First-principles data

A Pt-for-Si substitution (Pt_Si) in A15 trimolybdenum silicide (Pm-3n) (1 in 8) was studied in hybrid DFT (HSE06), where its average DOS within approximately ±0.4 eV of the Fermi level equals 0.403 states/eV per atom.
orthorhombic intermetallic Pd10Au2InBi3 (Pmmm) was studied in DFT (PBEsol) (remark: doubtful), where its average DOS within approximately ±0.4 eV of the Fermi level equals 0.571 states/eV per atom.
Within DFT (r2SCAN), an Ag-for-In substitution (Ag_In) (next to 4 Au and 2 Ni) in triclinic intermetallic NiAu5In4 (P-1) (1 in 12) is found to have an average DOS within approximately ±0.4 eV of the Fermi level of 0.371 states/eV per atom.
Within DFT-LDA, an As-for-Se substitution (As_Se) (next to 4 In) in rhombohedral calcium manganese indium selenide CaMnIn4Se8 (R3m) (1 in 16) is found to have an average DOS within approximately ±0.4 eV of the Fermi level of 0.187 states/eV per atom, a spin polarization near the Fermi level of 76.16 %, a net magnetic moment of the simulation cell (spin only) of 8.893 μ_B and a largest on-site spin moment of 4.427 μ_B.
tetragonal intermetallic MoSn5 (I4/mcm) was studied in MVS, where its average DOS within approximately ±0.4 eV of the Fermi level equals 0.150 states/eV per atom.
Within r2SCAN+SOC, tetragonal lanthanum tin antimonide La4SnSb2 (I-42d) is found to have an average DOS within approximately ±0.4 eV of the Fermi level of 0.867 states/eV per atom.
Within HSE06+D3(BJ), an I-for-Te substitution (I_Te) in 1T-hafnium(IV) telluride (1 in 18) is found to have an average DOS within approximately ±0.4 eV of the Fermi level of 0.216 states/eV per atom.
Within hybrid DFT (HSE06), a Si-for-As substitution (Si_As) in hexagonal hafnium manganese arsenide Hf6MnAs2 (P-62m) (1 in 6) is found to have an average DOS within approximately ±0.4 eV of the Fermi level of 0.442 states/eV per atom, a spin polarization near the Fermi level of 19.66 %, a net magnetic moment of the simulation cell (spin only) of 10.57 μ_B and a largest on-site spin moment of 3.541 μ_B.
A neutral Pt monovacancy (V_Pt) in hexagonal intermetallic FePt3 (P63/mmc) (24-atom cell) was studied in DFT (r2SCAN), where its average DOS within approximately ±0.4 eV of the Fermi level equals 0.729 states/eV per atom, its spin polarization near the Fermi level equals -15.22 % and its largest on-site spin moment equals 3.556 μ_B.
Within DFT (r2SCAN), tetragonal strontium chromium oxide Sr4Cr3O10 (I4/mmm) (remark: not the ground state) is found to have an average DOS within approximately ±0.4 eV of the Fermi level of 0.445 states/eV per atom, a spin polarization near the Fermi level of 99.96 % and a largest on-site spin moment of 1.816 μ_B.
Within DFT-LDA, a Hg-for-Al substitution (Hg_Al) (site 2 of 6) in tetragonal intermetallic CoNi3Cu2Al6 (P4mm) (8.33% Hg) is found to have an average DOS within approximately ±0.4 eV of the Fermi level of 0.377 states/eV per atom, a spin polarization near the Fermi level of 0.51 %, a net magnetic moment of the simulation cell (spin only) of 0.178 μ_B and a largest on-site spin moment of 0.086 μ_B.
Pt3Cu2Al2 (R3m) was studied in r2SCAN+SOC, where its average DOS within approximately ±0.4 eV of the Fermi level equals 0.431 states/eV per atom.
Within HISS, a Ti-for-Nb substitution (Ti_Nb) (next to 8 Nb) in tetragonal intermetallic Nb3Rh (P4/mmm) (1 in 24) is found to have an average DOS within approximately ±0.4 eV of the Fermi level of 0.623 states/eV per atom.
Within DFT (r2SCAN), a neutral O monovacancy (V_O) in rhombohedral Ba3SbO6 (R-3) (30-atom cell) is found to have an average DOS within approximately ±0.4 eV of the Fermi level of 0.578 states/eV per atom.
Mo substituting for Ru in SrRuIrSi2 (I-4m2) (1 in 5) was studied in DFT-LDA, where its average DOS within approximately ±0.4 eV of the Fermi level equals 0.441 states/eV per atom.
Within DFT (PBEsol), a neutral Au monovacancy (V_Au) (10-fold site) in tetragonal intermetallic Au6Cu (P4/mmm) (28-atom cell) is found to have an average DOS within approximately ±0.4 eV of the Fermi level of 0.295 states/eV per atom.